TaN in P-6m2, cleavage through a sheet of Re on Ta sites in the (10-10) plane, WC-type structure, 2.95 Re per nm² or 1 per 4 primitive cells of the plane, neutral cell, cut between atomic planes 1.70 Å apart, with N outermost on one side and Ta on the other / r²SCAN (remark: not checked against measurements; r2SCAN probably overstates the clean faces' magnetism) / change in rigid work of separation per Re atom relative to the pure crystal: -2.61 eV / maximum traction under rigid separation: 52.4 GPa / change in peak cohesive stress (σ_max − σ_max,pure)/σ_max,pure: -16.7 %